Relaxed structures from a DFT study of these cases:
- N on Si's site with added H near the interface of HfO2 on Si(001)
- N on Si's site near the interface of HfO2 on Si(001)

They can include metastable forms and reference structures, such as a clean host or a free molecule. Learned potentials proposed many of the starting structures, and made any amorphous part.

A periodic cell (H5Hf39NO90Si103, charge -2), relaxed in r2SCAN:
238
Lattice="10.8885 0 0 0 10.8885 0 -0.3885 -0.5417 31.6355" pbc="T T T"
O 1.272 9.337 0.147
O 1.125 4.14 0.288
Si 7.603 8.405 0.399
Si 0.116 10.485 0.362
Si 5.335 10.738 0.418
Si 2.36 3.089 0.542
Si 10.816 5.206 0.63
Si 7.384 3.194 0.74
Si 5.779 4.995 0.706
Si 2.346 8.225 0.686
Si 1.173 1.325 1.658
Si 9.281 9.507 1.692
Si 6.47 1.363 1.858
Si 3.916 4.137 1.923
Si 9.236 4.057 1.912
Si 6.629 6.817 1.892
Si 3.871 9.531 1.859
Si 1.076 6.764 1.963
Si 7.948 0 3.111
Si 10.651 2.619 3.125
Si 2.478 0.029 3.164
Si 5.206 8.145 3.219
Si 10.562 8.17 3.199
Si 5.142 2.685 3.288
Si 2.514 5.461 3.271
Si 7.973 5.488 3.294
Si 9.276 1.333 4.539
Si 1.101 4.037 4.518
Si 1.079 9.545 4.521
Si 6.582 9.539 4.522
Si 3.783 1.34 4.623
Si 6.545 4.089 4.582
Si 3.828 6.833 4.621
Si 9.297 6.83 4.651
Si 5.196 -0.022 5.916
Si 10.609 -0.015 5.922
Si 2.419 2.716 5.945
Si 7.914 2.708 5.911
Si 10.663 5.417 5.925
Si 2.428 8.188 5.926
Si 7.891 8.19 5.944
Si 5.174 5.441 5.958
Si 1.052 1.363 7.294
Si 6.534 1.355 7.29
Si 3.785 4.078 7.306
Si 9.266 4.079 7.273
Si 1.099 6.795 7.308
Si 6.53 6.827 7.297
Si 3.808 9.528 7.28
Si 9.246 9.533 7.313
Si 2.441 0.011 8.618
Si 7.9 5.452 8.619
Si 7.874 -0.005 8.681
Si 5.149 2.707 8.652
Si 10.587 2.721 8.665
Si 2.441 5.436 8.694
Si 5.141 8.158 8.659
Si 10.597 8.153 8.657
Si 3.769 1.345 10.025
Si 9.21 1.385 10.038
Si 1.059 4.063 10.048
Si 6.51 4.117 9.962
Si 9.237 6.785 10.027
Si 1.089 9.542 9.973
Si 6.479 9.523 10.037
Si 3.809 6.798 10.051
Si 10.629 0.021 11.333
Si 5.1 -0.012 11.416
Si 2.424 2.697 11.415
Si 7.811 2.775 11.355
Si 5.168 5.408 11.399
Si 10.589 5.431 11.409
Si 7.812 8.107 11.369
Si 2.426 8.192 11.352
Si 9.212 9.531 12.58
Si 6.371 1.488 12.715
Si 1.128 6.801 12.706
Si 1.048 1.351 12.797
Si 3.796 4.06 12.772
Si 9.174 4.087 12.758
Si 6.478 6.756 12.824
Si 3.752 9.491 12.809
Si 7.849 0.099 13.803
Si 10.539 8.145 13.924
Si 10.605 2.811 14.1
Si 2.491 5.449 14.107
Si 2.398 -0.027 14.199
Si 7.829 5.384 14.219
Si 5.064 8.074 14.192
Si 5.001 2.708 14.306
Si 6.522 9.652 15.125
Si 9.151 1.366 15.267
Si 1.215 4.035 15.426
Si 9.333 6.777 15.401
Si 1.006 9.376 15.378
Si 6.437 4.045 15.669
Si 3.825 6.651 15.73
Si 3.641 1.248 15.776
Si 8.014 8.424 16.382
Si 10.273 -0.257 16.476
Si 0.259 5.809 16.596
Si 1.864 7.59 16.641
Si 5.437 0.038 16.776
Si 7.6 2.323 16.768
H 2.435 2.836 17.047
O 9.097 9.551 17.137
N 2.519 1.813 17.168
O 6.538 1.157 17.311
Si 5.094 5.147 17.343
O 6.901 7.8 17.334
O 10.615 0.392 17.952
H 8.322 2.852 17.952
O 5.026 9.955 18.043
O 4.171 4.042 18.076
O -0.047 5.399 18.135
H 1.971 8.025 18.055
O 3.093 1.602 18.507
O 5.925 5.855 18.594
Hf 6.022 8.014 19.113
Hf 1.139 1.312 19.279
Hf 9.31 10.204 19.251
O 7.799 8.968 19.454
O 1.714 10.199 19.506
O 3.935 7.916 19.577
O -0.14 2.806 19.671
Hf 3.721 10.055 19.711
O 8.193 0.87 19.852
Hf 10.236 4.808 19.899
O 8.699 6.143 19.864
Hf 4.087 3.165 19.974
O 6.109 2.993 20.058
O 10.221 8.712 20.209
O 4.435 1.025 20.383
O 2.586 4.519 20.441
Hf 6.929 4.946 20.433
O 8.634 3.742 20.581
O 10.611 0.362 20.698
O 5.538 9.662 20.651
O 6.633 7.138 20.819
Hf 6.416 0.801 20.868
O 2.127 1.934 20.977
O 4.916 5.082 21.015
Hf 3.389 6.567 21.082
Hf 8.539 7.797 21.145
Hf 9.354 1.995 21.306
Hf 0.904 9.529 21.445
O 0.452 5.217 21.498
O 1.568 7.6 21.553
O 2.952 10.052 21.646
O 7.645 9.963 21.921
O 7.471 1.939 22.181
O 4.072 2.939 22.218
Hf 1.804 3.723 22.198
O 4.462 7.623 22.303
O 9.211 6.247 22.417
O -0.108 2.765 22.52
O 6.986 4.895 22.478
Hf 3.4 0.92 22.56
O 5.413 0.448 22.742
O 10.148 8.623 22.707
Hf 5.781 9.009 22.728
O 3.099 5.418 22.898
Hf 0.234 6.684 22.956
Hf 5.085 4.493 23.16
O 7.513 7.942 23.243
O 0.976 10.441 23.341
O 9.311 0.737 23.395
O 2.139 2.121 23.604
Hf 8.702 9.731 23.694
O 0.933 4.984 24.037
Hf 7.9 5.973 23.996
Hf 0.309 1.408 24.053
Hf 6.901 1.47 24.076
O 1.686 7.672 24.319
O 3.374 -0.292 24.409
O 6.084 3.224 24.365
O 5.787 5.965 24.49
O 6.799 10.342 24.535
O 5.059 8.555 24.713
O 10.008 6.616 24.819
Hf 2.679 5.945 24.901
O 3.719 4.185 25.049
O 8.607 4.391 25.2
Hf 1.739 9.557 25.177
O 0.316 2.811 25.504
O 5.207 1.33 25.572
Hf -0.305 4.755 25.728
O 8.993 9.58 25.679
O 0.849 0.38 25.806
O 8.103 1.503 25.764
O 7.715 7.011 25.836
Hf 4.855 10.265 25.806
Hf 5.735 7.222 26.069
Hf 4.427 2.961 26.377
O 1.471 5.601 26.518
O 3.713 6.798 26.453
Hf 9.493 7.732 26.537
O 0.433 8.66 26.727
O 3.144 9.453 26.738
Hf 7.849 3.267 26.824
O 5.974 4.154 26.887
O 6.286 9.164 27.03
Hf 8.06 -0.169 27.241
Hf 0.533 1.79 27.328
O 2.564 2.665 27.33
O 9.83 3.348 27.333
O 9.963 5.952 27.491
O 9.875 0.452 27.825
O 4.552 0.319 27.892
O 7.148 1.674 27.985
Hf 2.363 6.638 28.062
O 6.161 6.698 28.096
O 8.952 8.855 28.184
O 1.486 0.19 28.548
O 3.714 5.272 28.643
O 7.868 4.298 28.726
Hf -0.019 9.686 28.654
Hf 3.179 9.903 28.721
O 4.777 2.931 28.795
Hf 5.895 4.86 28.865
Hf 10.144 4.594 28.991
O 1.708 8.429 28.983
O 0.582 2.95 29.073
Hf 2.554 3.603 29.135
Hf 6.424 8.464 29.126
O 6.999 -0.467 29.164
Hf 5.689 1.133 29.239
O 1.249 5.344 29.171
O 4.459 8.463 29.253
O 7.485 7.375 30.519
O 10.201 10.233 30.473
O 4.461 0.002 30.632
O 2.763 2.459 30.765
O 5.359 4.882 30.784
H 7.218 2.3 30.902
O 9.767 5.127 30.874
H 2.618 6.985 31.184
O 6.078 9.054 31.63

A periodic cell (H5Hf39NO90Si103), relaxed in r2SCAN:
238
Lattice="10.8885 0 0 0 10.8885 0 -0.3885 -0.5417 31.6355" pbc="T T T"
O 6.484 9.578 0.005
O 1.313 9.343 0.161
O 1.16 4.135 0.3
Si 7.63 8.394 0.391
Si 0.147 10.48 0.372
Si 5.357 10.723 0.427
Si 2.395 3.082 0.533
Si 10.852 5.199 0.643
Si 7.431 3.191 0.727
Si 5.817 4.988 0.705
Si 2.384 8.22 0.676
Si 1.213 1.319 1.652
Si 9.315 9.493 1.686
Si 6.516 1.358 1.841
Si 9.276 4.046 1.916
Si 3.958 4.127 1.913
Si 6.674 6.806 1.891
Si 3.908 9.516 1.864
Si 1.122 6.758 1.959
Si 7.992 -0.005 3.098
Si 10.7 2.611 3.118
Si 2.519 0.024 3.155
Si 5.253 8.137 3.214
Si 10.606 8.165 3.188
Si 5.192 2.679 3.271
Si 2.565 5.454 3.26
Si 8.02 5.482 3.29
Si 9.323 1.325 4.521
Si 1.155 4.029 4.499
Si 1.123 9.541 4.503
Si 6.631 9.536 4.506
Si 3.834 1.336 4.597
Si 6.591 4.084 4.565
Si 3.878 6.826 4.608
Si 9.347 6.826 4.636
Si 5.245 -0.021 5.895
Si 10.661 -0.019 5.909
Si 2.481 2.709 5.928
Si 7.966 2.705 5.893
Si 5.228 5.437 5.943
Si 10.721 5.411 5.903
Si 2.479 8.187 5.907
Si 7.946 8.189 5.929
Si 9.323 4.077 7.241
Si 3.86 9.532 7.249
Si 1.115 1.356 7.267
Si 6.584 1.355 7.261
Si 3.843 4.075 7.281
Si 1.152 6.793 7.277
Si 6.584 6.826 7.271
Si 9.301 9.531 7.293
Si 2.495 -0.002 8.612
Si 5.21 2.709 8.637
Si 10.659 2.724 8.633
Si 7.968 5.455 8.593
Si 10.657 8.145 8.641
Si 5.2 8.17 8.628
Si 7.927 -0.001 8.655
Si 2.498 5.434 8.668
Si 6.583 4.124 9.927
Si 3.819 1.355 9.991
Si 9.287 1.385 9.981
Si 1.113 4.072 10.015
Si 3.86 6.813 9.997
Si 9.294 6.79 10.005
Si 1.141 9.525 9.961
Si 6.537 9.53 10.004
Si 10.667 0.009 11.312
Si 7.929 2.791 11.314
Si 5.25 5.452 11.343
Si 5.157 -0.01 11.383
Si 2.468 2.702 11.393
Si 10.649 5.438 11.403
Si 7.882 8.129 11.355
Si 2.479 8.16 11.357
Si 6.492 1.491 12.605
Si 9.28 9.524 12.594
Si 1.082 1.332 12.746
Si 3.872 4.108 12.656
Si 1.166 6.788 12.73
Si 9.254 4.102 12.755
Si 6.55 6.787 12.791
Si 3.798 9.494 12.759
Si 7.892 0.092 13.824
Si 10.597 8.158 13.993
Si 2.451 -0.029 14.139
Si 5.167 2.768 14.106
Si 10.647 2.77 14.112
Si 2.6 5.438 14.102
Si 7.913 5.434 14.217
Si 5.142 8.115 14.17
Si 6.475 9.754 15.153
Si 9.152 1.388 15.291
Si 3.578 1.604 15.433
Si 1.397 3.889 15.411
Si 1.062 9.425 15.416
Si 9.389 6.782 15.471
Si 6.482 4.099 15.567
Si 3.89 6.709 15.674
N 2.419 2.685 16.019
Si 7.977 8.487 16.426
Si 10.276 -0.228 16.569
Si 5.225 0.262 16.692
Si 0.36 5.71 16.694
Si 1.91 7.583 16.671
Si 7.56 2.374 16.789
O 9.09 9.579 17.16
O 6.423 1.274 17.262
O 6.76 7.948 17.298
Si 5.192 5.196 17.367
H 2.53 2.556 17.545
O 4.656 10.206 17.878
O 10.602 0.423 18.028
H 8.241 2.91 17.991
O 4.244 4.143 18.081
H 2.088 7.999 18.081
O 0.019 5.303 18.209
O 2.549 2.253 18.535
O 6.067 5.875 18.572
Hf 6.058 7.991 19.201
O 7.845 8.886 19.426
Hf 9.267 10.225 19.351
Hf 1.051 1.362 19.501
O 3.97 7.895 19.562
O 1.684 10.251 19.555
Hf 3.694 10.011 19.719
O 10.594 2.783 19.789
O 8.099 0.884 19.87
Hf 3.957 3.219 19.945
O 8.676 6.129 19.87
Hf 10.182 4.805 19.996
O 6.036 2.997 20.062
O 4.3 1.071 20.166
O 10.228 8.71 20.249
O 2.517 4.529 20.516
Hf 6.915 4.952 20.493
O 5.585 9.732 20.534
O 8.567 3.751 20.685
O 10.489 0.323 20.829
Hf 6.27 0.995 20.784
O 6.64 7.131 20.887
O 4.882 5.108 21.006
Hf 3.381 6.593 21.137
O 2.011 1.886 21.166
Hf 8.558 7.819 21.22
Hf 9.276 1.982 21.416
Hf 0.895 9.525 21.492
O 0.417 5.212 21.567
O 1.558 7.597 21.582
O 2.95 10.056 21.67
O 7.757 9.809 21.871
O 7.373 1.95 22.206
O 4.022 2.928 22.211
Hf 1.771 3.743 22.307
O 4.462 7.701 22.289
O 9.19 6.234 22.442
O 6.94 4.87 22.528
O 5.348 0.444 22.648
Hf 3.321 0.905 22.65
O -0.163 2.786 22.596
Hf 5.823 9.062 22.715
O 10.169 8.606 22.763
O 3.098 5.458 22.934
Hf 0.22 6.685 23.007
Hf 5.037 4.483 23.185
O 7.511 7.924 23.315
O 9.241 0.772 23.435
O 0.964 10.479 23.366
O 2.116 2.155 23.72
Hf 8.709 9.729 23.724
Hf 7.879 5.96 24.032
Hf 0.273 1.429 24.109
Hf 6.874 1.453 24.11
O 0.938 4.987 24.082
O 1.668 7.687 24.348
O 5.959 3.182 24.411
O 6.783 10.322 24.395
O 3.339 -0.281 24.453
O 5.763 5.954 24.512
O 5.058 8.566 24.714
O 9.992 6.609 24.852
Hf 2.675 5.977 24.95
O 3.687 4.208 25.057
O 8.596 4.369 25.233
Hf 1.699 9.562 25.225
O 5.231 1.265 25.607
O 0.297 2.822 25.555
O 8.934 9.577 25.715
O 0.807 0.38 25.841
O 8.056 1.484 25.802
Hf -0.314 4.765 25.773
O 7.707 6.975 25.879
Hf 4.806 10.23 25.853
Hf 5.732 7.227 26.073
Hf 4.454 2.959 26.328
O 3.716 6.822 26.486
O 1.469 5.627 26.557
Hf 9.463 7.733 26.574
O 0.402 8.674 26.747
O 3.106 9.457 26.777
Hf 7.862 3.26 26.881
O 5.984 4.136 26.9
O 6.28 9.174 27.034
Hf 8.058 -0.163 27.312
O 2.588 2.663 27.327
Hf 0.543 1.798 27.371
O 9.837 3.355 27.384
O 9.962 5.959 27.525
O 4.54 0.305 27.93
O 9.874 0.464 27.865
O 7.161 1.676 28.049
Hf 2.377 6.651 28.107
O 6.155 6.7 28.1
O 8.942 8.86 28.221
O 1.484 0.195 28.581
O 3.73 5.278 28.662
Hf -0.021 9.688 28.673
O 4.786 2.933 28.82
O 7.868 4.306 28.756
Hf 3.169 9.908 28.778
Hf 5.898 4.862 28.874
Hf 10.172 4.606 29.025
O 1.695 8.436 29.012
O 0.612 2.959 29.099
Hf 2.59 3.599 29.13
Hf 6.41 8.452 29.137
O 6.98 -0.478 29.195
O 1.267 5.35 29.203
Hf 5.675 1.137 29.264
O 4.44 8.441 29.266
O 7.495 7.363 30.513
O 10.206 10.231 30.497
O 4.449 -0.021 30.654
O 2.799 2.447 30.763
O 5.373 4.896 30.797
H 7.285 2.305 30.896
O 9.781 5.134 30.907
H 2.658 6.987 31.174

A periodic cell (H5Hf39NO90Si103), relaxed in r2SCAN:
238
Lattice="10.8885 0 0 0 10.8885 0 -0.3885 -0.5417 31.6355" pbc="T T T"
O 6.462 9.568 0.06
O 1.313 9.355 0.17
O 1.124 4.127 0.32
Si 7.62 8.399 0.409
Si 0.138 10.486 0.367
Si 5.334 10.715 0.442
Si 2.364 3.081 0.55
Si 10.829 5.209 0.642
Si 7.416 3.216 0.723
Si 5.811 5.029 0.704
Si 2.376 8.227 0.69
Si 1.188 1.325 1.668
Si 9.305 9.509 1.69
Si 6.494 1.379 1.831
Si 9.251 4.066 1.927
Si 3.942 4.152 1.901
Si 6.667 6.82 1.922
Si 3.887 9.525 1.889
Si 1.101 6.769 1.962
Si 7.975 0.017 3.093
Si 10.68 2.628 3.125
Si 2.498 0.038 3.17
Si 5.24 8.152 3.233
Si 10.592 8.181 3.193
Si 5.175 2.704 3.263
Si 2.552 5.471 3.259
Si 8.009 5.496 3.313
Si 9.298 1.346 4.525
Si 1.138 4.05 4.501
Si 1.103 9.557 4.514
Si 6.615 9.562 4.51
Si 3.816 1.364 4.596
Si 6.569 4.1 4.571
Si 3.856 6.844 4.616
Si 9.332 6.849 4.647
Si 5.228 0.006 5.895
Si 10.639 0.001 5.913
Si 2.463 2.732 5.933
Si 7.945 2.723 5.899
Si 10.708 5.431 5.909
Si 5.208 5.455 5.948
Si 2.461 8.206 5.916
Si 7.929 8.213 5.935
Si 9.301 4.102 7.242
Si 3.839 9.56 7.249
Si 1.091 1.381 7.268
Si 6.561 1.38 7.265
Si 3.821 4.101 7.288
Si 1.131 6.816 7.284
Si 6.561 6.851 7.273
Si 9.278 9.558 7.299
Si 2.474 0.023 8.612
Si 5.191 2.734 8.642
Si 10.635 2.747 8.635
Si 7.948 5.481 8.594
Si 5.179 8.197 8.628
Si 10.635 8.169 8.644
Si 7.903 0.024 8.659
Si 2.478 5.459 8.674
Si 6.562 4.153 9.929
Si 3.795 1.382 9.99
Si 9.259 1.412 9.984
Si 1.088 4.099 10.013
Si 3.836 6.847 9.998
Si 9.269 6.819 10.008
Si 1.116 9.553 9.961
Si 6.513 9.556 10.006
Si 10.638 0.03 11.31
Si 7.903 2.817 11.321
Si 5.231 5.488 11.338
Si 5.133 0.017 11.383
Si 2.444 2.729 11.387
Si 10.628 5.465 11.4
Si 2.456 8.195 11.359
Si 7.859 8.158 11.359
Si 6.465 1.515 12.609
Si 3.85 4.141 12.64
Si 9.251 9.555 12.603
Si 1.056 1.357 12.736
Si 1.138 6.821 12.727
Si 9.233 4.133 12.754
Si 6.525 6.82 12.793
Si 3.773 9.53 12.762
Si 7.867 0.121 13.836
Si 10.573 8.185 13.999
Si 2.418 0.006 14.139
Si 5.14 2.811 14.094
Si 10.618 2.783 14.102
Si 2.587 5.476 14.086
Si 7.891 5.463 14.211
Si 5.116 8.149 14.171
Si 6.44 9.79 15.163
Si 9.13 1.413 15.308
Si 3.581 1.621 15.42
Si 1.345 3.954 15.372
Si 1.038 9.451 15.424
Si 9.357 6.81 15.477
Si 6.466 4.126 15.56
Si 3.874 6.735 15.674
N 2.41 2.751 16.044
Si 7.938 8.513 16.436
Si 10.25 -0.214 16.582
Si 5.193 0.308 16.698
Si 0.335 5.745 16.693
Si 1.898 7.608 16.675
Si 7.538 2.409 16.798
H 2.457 2.711 17.102
O 9.058 9.598 17.152
O 6.391 1.318 17.261
O 6.7 7.985 17.287
Si 5.185 5.217 17.363
O 4.596 10.275 17.874
O 10.591 0.414 18.04
H 8.215 2.949 17.999
O 4.22 4.165 18.044
H 2.069 8.018 18.086
O 0.012 5.282 18.189
O 2.586 2.19 18.581
O 6.077 5.874 18.561
Hf 6.07 7.982 19.225
O 7.873 8.84 19.405
Hf 9.27 10.215 19.377
Hf 1.099 1.357 19.474
O 3.977 7.898 19.546
O 1.684 10.227 19.554
Hf 3.689 10.004 19.73
O 10.609 2.762 19.799
O 8.095 0.877 19.858
Hf 3.911 3.177 19.886
O 8.676 6.093 19.853
O 6.015 2.979 20.032
Hf 10.186 4.772 19.99
O 10.251 8.676 20.227
O 4.284 1.044 20.26
O 2.52 4.504 20.498
Hf 6.918 4.929 20.488
O 5.612 9.723 20.513
O 8.568 3.721 20.67
Hf 6.277 1.011 20.783
O 10.475 0.286 20.853
O 6.66 7.114 20.9
O 4.895 5.122 21.005
Hf 3.386 6.589 21.125
O 1.972 1.841 21.212
Hf 8.593 7.783 21.209
Hf 9.3 1.962 21.419
Hf 0.893 9.505 21.487
O 0.43 5.176 21.555
O 1.562 7.572 21.563
O 2.939 10.03 21.68
O 7.822 9.761 21.84
O 7.389 1.94 22.203
O 3.998 2.937 22.183
Hf 1.786 3.713 22.301
O 4.473 7.704 22.27
O 9.206 6.181 22.427
O 6.951 4.829 22.524
O 5.376 0.42 22.648
Hf 3.349 0.895 22.613
O -0.157 2.772 22.619
O 10.182 8.549 22.736
Hf 5.87 9.033 22.693
O 3.088 5.475 22.907
Hf 0.235 6.646 22.989
Hf 5.022 4.487 23.139
O 7.543 7.888 23.31
O 0.922 10.429 23.392
O 9.241 0.767 23.453
O 2.15 2.114 23.737
Hf 8.758 9.705 23.71
Hf 7.899 5.925 24.024
Hf 0.296 1.408 24.114
Hf 6.91 1.408 24.109
O 0.948 4.957 24.081
O 1.667 7.671 24.334
O 6.841 10.281 24.34
O 3.347 -0.308 24.447
O 5.869 3.107 24.366
O 5.791 5.907 24.514
O 5.094 8.538 24.698
O 10.002 6.569 24.842
Hf 2.669 5.977 24.938
O 3.674 4.214 24.967
Hf 1.706 9.543 25.217
O 8.589 4.328 25.253
O 5.307 1.182 25.614
O 0.329 2.798 25.57
O 8.956 9.544 25.707
O 0.836 0.361 25.849
O 8.065 1.451 25.821
Hf -0.308 4.732 25.772
Hf 4.802 10.179 25.849
O 7.728 6.943 25.874
Hf 5.756 7.193 26.061
Hf 4.465 2.917 26.154
O 3.734 6.796 26.473
O 1.483 5.607 26.555
Hf 9.485 7.704 26.563
O 0.421 8.649 26.745
O 3.116 9.431 26.782
Hf 7.874 3.215 26.921
O 5.936 4 26.938
O 6.296 9.136 27.024
Hf 8.075 -0.202 27.324
O 2.687 2.63 27.318
Hf 0.568 1.763 27.377
O 9.855 3.319 27.401
O 9.986 5.927 27.524
O 4.555 0.285 27.945
O 9.899 0.433 27.858
O 7.199 1.625 28.088
Hf 2.41 6.621 28.105
O 6.173 6.642 28.08
O 8.97 8.824 28.215
O 1.504 0.166 28.585
O 3.762 5.235 28.647
Hf 0 9.654 28.671
O 7.867 4.275 28.757
Hf 3.19 9.884 28.786
Hf 5.898 4.811 28.907
Hf 10.231 4.583 29.023
O 1.71 8.404 29.015
O 0.669 2.936 29.081
O 4.847 2.909 29.099
Hf 2.66 3.548 29.129
Hf 6.414 8.397 29.114
O 1.31 5.321 29.212
O 4.446 8.388 29.249
O 7.002 10.342 29.207
Hf 5.699 1.089 29.288
O 7.496 7.372 30.534
O 10.209 10.225 30.488
O 4.429 -0.072 30.651
O 2.756 2.406 30.788
O 5.397 5.031 30.826
H 7.327 2.323 30.911
O 9.784 5.13 30.889
H 2.661 6.995 31.196

A periodic cell (H5Hf39NO90Si103, charge -1, net moment 1 μB), relaxed in r2SCAN:
238
Lattice="10.8885 0 0 0 10.8885 0 -0.3885 -0.5417 31.6355" pbc="T T T"
O 1.313 9.325 0.152
O 1.181 4.131 0.272
Si 7.631 8.372 0.375
Si 0.153 10.465 0.393
Si 5.356 10.706 0.42
Si 2.4 3.06 0.534
Si 10.861 5.176 0.648
Si 7.434 3.166 0.726
Si 5.818 4.963 0.713
Si 2.383 8.201 0.677
Si 1.23 1.296 1.668
Si 9.319 9.463 1.688
Si 6.53 1.323 1.839
Si 9.293 4.01 1.915
Si 3.966 4.091 1.923
Si 6.688 6.781 1.887
Si 3.921 9.486 1.863
Si 1.134 6.731 1.965
Si 8.004 -0.037 3.107
Si 10.714 2.583 3.134
Si 2.542 -0.006 3.165
Si 5.27 8.107 3.218
Si 10.619 8.133 3.196
Si 5.209 2.641 3.278
Si 2.575 5.424 3.271
Si 8.04 5.452 3.288
Si 9.346 1.285 4.537
Si 1.173 3.995 4.524
Si 1.149 9.502 4.515
Si 6.653 9.496 4.522
Si 3.864 1.293 4.618
Si 6.618 4.045 4.57
Si 3.903 6.788 4.619
Si 9.373 6.782 4.649
Si 5.276 -0.066 5.917
Si 10.691 -0.058 5.918
Si 2.51 2.671 5.938
Si 7.992 2.667 5.904
Si 5.257 5.395 5.949
Si 10.738 5.372 5.93
Si 2.508 8.147 5.92
Si 7.974 8.145 5.937
Si 1.153 1.312 7.282
Si 6.626 1.307 7.285
Si 3.882 4.027 7.3
Si 9.343 4.028 7.279
Si 1.194 6.742 7.301
Si 6.621 6.774 7.287
Si 3.896 9.479 7.28
Si 9.342 9.479 7.303
Si 2.534 -0.037 8.622
Si 5.252 2.662 8.649
Si 10.701 2.676 8.646
Si 7.978 5.403 8.63
Si 5.24 8.104 8.647
Si 10.698 8.097 8.647
Si 7.978 -0.056 8.664
Si 2.543 5.382 8.685
Si 3.872 1.307 10.016
Si 9.349 1.32 10.004
Si 1.163 4.013 10.044
Si 6.593 4.066 9.992
Si 3.924 6.733 10.04
Si 9.348 6.728 10.019
Si 1.198 9.469 9.971
Si 6.596 9.461 10.016
Si 10.725 -0.067 11.325
Si 7.99 2.729 11.305
Si 2.546 8.11 11.337
Si 5.224 -0.06 11.369
Si 2.531 2.658 11.419
Si 5.233 5.354 11.449
Si 10.72 5.398 11.41
Si 7.934 8.051 11.358
Si 6.574 1.42 12.607
Si 9.329 9.45 12.61
Si 1.25 6.758 12.734
Si 3.9 9.413 12.745
Si 1.182 1.251 12.763
Si 9.317 4.046 12.756
Si 6.637 6.682 12.816
Si 3.794 4.058 12.85
Si 7.956 0.016 13.802
Si 10.658 2.636 14.034
Si 10.653 8.072 13.975
Si 2.543 -0.15 14.131
Si 5.258 2.681 14.105
Si 5.253 8.054 14.128
Si 8.025 5.357 14.246
Si 2.41 5.396 14.287
H 2.186 2.799 15.153
Si 6.702 9.55 15.164
Si 9.238 1.268 15.285
Si 3.887 1.284 15.445
Si 1.133 9.321 15.417
Si 9.658 6.572 15.498
Si 6.577 3.992 15.616
Si 3.977 6.703 15.614
N 2.722 2.508 15.971
Si 8.232 8.26 16.413
Si 10.384 10.576 16.544
Si 5.511 -0.005 16.743
Si 0.889 5.486 16.734
Si 2.094 7.568 16.686
Si 7.681 2.264 16.766
Si 5.194 5.249 17.148
Si 2.532 3.647 17.237
O 9.236 9.465 17.197
O 6.608 1.104 17.321
O 7.036 7.689 17.319
O 4.034 4.207 17.8
O 10.632 0.44 18.001
H 8.391 2.794 17.956
O 5.008 9.893 17.973
O 0.046 5.273 18.14
H 2.209 8.121 18.057
O 5.865 5.818 18.543
O 2.339 2.654 18.553
Hf 6.021 8.027 19.015
Hf 9.249 10.259 19.285
O 7.743 9.013 19.408
Hf 1.015 1.424 19.47
O 1.699 10.332 19.542
O 3.95 7.906 19.59
Hf 3.7 10.012 19.712
O 10.561 2.831 19.798
O 8.632 6.196 19.843
O 8.085 0.915 19.877
O 4.298 1.102 19.917
Hf 10.141 4.876 19.905
O 5.966 3.047 20.02
Hf 3.915 3.23 20.139
O 10.143 8.78 20.287
Hf 6.851 5.005 20.428
O 2.479 4.629 20.529
O 8.511 3.808 20.61
O 5.512 9.79 20.628
Hf 6.235 0.986 20.743
O 10.494 0.401 20.783
O 6.555 7.174 20.755
O 4.83 5.107 21.028
O 2.054 1.978 21.119
Hf 3.356 6.649 21.138
Hf 8.42 7.888 21.174
Hf 9.221 2.046 21.36
O 0.323 5.289 21.53
Hf 0.869 9.607 21.474
O 1.526 7.668 21.576
O 2.959 10.101 21.646
O 7.661 9.899 21.891
O 7.321 1.99 22.165
O 4.03 2.931 22.219
Hf 1.668 3.838 22.294
O 4.442 7.706 22.332
O 9.138 6.376 22.43
O 6.907 4.973 22.486
O 5.261 0.533 22.634
O -0.226 2.85 22.571
Hf 3.215 0.922 22.726
Hf 5.726 9.15 22.731
O 10.184 8.75 22.834
O 3.054 5.475 22.945
Hf 0.164 6.78 22.986
Hf 5.024 4.549 23.2
O 1.056 -0.239 23.279
O 7.423 7.989 23.271
O 9.209 0.804 23.415
O 2.049 2.282 23.704
Hf 8.635 9.779 23.718
Hf 7.836 6.035 24.014
Hf 0.213 1.503 24.087
Hf 6.807 1.516 24.072
O 0.874 5.064 24.056
O 1.643 7.754 24.345
O 5.999 3.271 24.382
O 6.68 10.386 24.418
O 3.309 -0.217 24.485
O 5.727 6.014 24.513
O 9.947 6.679 24.842
O 4.977 8.62 24.75
Hf 2.631 6.021 24.947
O 3.67 4.261 25.094
O 8.553 4.441 25.217
Hf 1.668 9.609 25.249
O 0.251 2.883 25.544
O 5.145 1.366 25.589
O 8.862 9.635 25.713
O 0.732 0.425 25.802
O 7.996 1.532 25.775
Hf 10.523 4.828 25.766
O 7.659 7.055 25.854
Hf 4.793 10.304 25.878
Hf 5.681 7.283 26.086
Hf 4.382 3.012 26.404
O 1.42 5.68 26.547
O 3.669 6.858 26.492
Hf 9.417 7.792 26.569
O 0.355 8.735 26.729
Hf 7.804 3.305 26.844
O 3.065 9.515 26.777
O 5.943 4.197 26.897
O 6.24 9.225 27.049
Hf 8.013 -0.116 27.314
O 2.512 2.711 27.346
Hf 0.483 1.846 27.36
O 9.779 3.4 27.362
O 9.905 6.012 27.514
O 4.505 0.348 27.936
O 9.826 0.514 27.869
O 7.108 1.721 28.033
Hf 2.341 6.685 28.116
O 6.118 6.749 28.107
O 8.904 8.913 28.22
O 1.442 0.239 28.555
O 7.831 4.346 28.743
O 3.681 5.304 28.677
Hf -0.061 9.737 28.683
O 4.736 2.968 28.772
Hf 3.132 9.95 28.791
Hf 5.863 4.906 28.877
Hf 10.097 4.643 29.019
O 1.652 8.479 28.996
O 0.537 2.993 29.095
O 6.942 -0.429 29.197
Hf 2.514 3.635 29.157
O 1.208 5.384 29.187
O 4.388 8.462 29.241
Hf 6.37 8.493 29.172
Hf 5.643 1.183 29.28
O 7.484 7.354 30.483
O 10.21 10.241 30.514
O 4.432 -0.022 30.647
O 2.778 2.432 30.737
O 5.357 4.866 30.795
H 7.256 2.286 30.882
O 9.769 5.12 30.917
H 2.645 6.979 31.157
O 6.085 9.014 31.575
